Computed values

At the r²SCAN with HSE06's shift level, a-Ge–Sb–Te (35 at.% Ge, 15 at.% Sb and 50 at.% Te) (remark: a learned potential made the glass) shows a refractive index at 1550 nm of 5.023. At the r²SCAN with HSE06's shift level, amorphous Ge20Te30S25Se25 (remark: a learned potential made the glass) shows a refractive index at 1550 nm of 2.866. At the r²SCAN with HSE06's shift level, a-Ge–As–Se (5 at.% Ge, 27 at.% As and 68 at.% Se) (remark: a learned potential made the glass) shows a refractive index at 1550 nm of 2.729. At the r²SCAN with HSE06's shift level, a-Si–Sb–Te–Se (20 at.% Si, 28 at.% Sb, 5 at.% Te and 47 at.% Se) (remark: a learned potential made the glass) shows a refractive index at 1550 nm of 3.007. According to r²SCAN with HSE06's shift, a-Sb–Se–S (50 at.% Sb, 27 at.% Se and 23 at.% S) (remark: a learned potential made the glass) has a refractive index at 1550 nm of 3.576. According to r²SCAN with HSE06's shift, a-Ge–Sb–Te–Se (28 at.% Ge, 14 at.% Sb, 34 at.% Te and 24 at.% Se) (remark: a learned potential made the glass) has a refractive index at 1550 nm of 4.017. At the r²SCAN with HSE06's shift level, a-Ge–Sb–Te–S (21 at.% Ge, 13 at.% Sb, 26 at.% Te and 40 at.% S) (remark: a learned potential made the glass) shows a refractive index at 1550 nm of 3.033. At the r²SCAN with HSE06's shift level, a-Sb–Se (43 at.% Sb and 57 at.% Se) (remark: a learned potential made the glass) shows a refractive index at 1550 nm of 3.543. At the r²SCAN with HSE06's shift level, a-Ag–Ge–Sb–Se (10 at.% Ag, 13 at.% Ge, 21 at.% Sb and 56 at.% Se) (remark: a learned potential made the glass) shows a refractive index at 1550 nm of 3.155. At the r²SCAN with HSE06's shift level, a-Ge–Te–Se (25 at.% Ge, 45 at.% Te and 30 at.% Se) (remark: a learned potential made the glass) shows a refractive index at 1550 nm of 3.401. According to r²SCAN with HSE06's shift, amorphous As5Se70Te25 (remark: a learned potential made the glass) has a refractive index at 1550 nm of 3.303. According to r²SCAN with HSE06's shift, a-Ge–Te–Se (25 at.% Ge, 39 at.% Te and 36 at.% Se) (remark: a learned potential made the glass) has a refractive index at 1550 nm of 3.130. According to r²SCAN with HSE06's shift, a-As–Sb–Se–S (12 at.% As, 50 at.% Sb, 16 at.% Se and 22 at.% S) (remark: a learned potential made the glass) has a refractive index at 1550 nm of 4.342. According to r²SCAN with HSE06's shift, a-In–As–Te–Se (11 at.% In, 23 at.% As, 39 at.% Te and 27 at.% Se) (remark: a learned potential made the glass) has a refractive index at 1550 nm of 3.825. At the r²SCAN with HSE06's shift level, amorphous Ge36In9Se55 (remark: a learned potential made the glass) shows a refractive index at 1550 nm of 3.387. According to r²SCAN with HSE06's shift, amorphous Si32Te50S18 (remark: a learned potential made the glass) has a refractive index at 1550 nm of 2.662.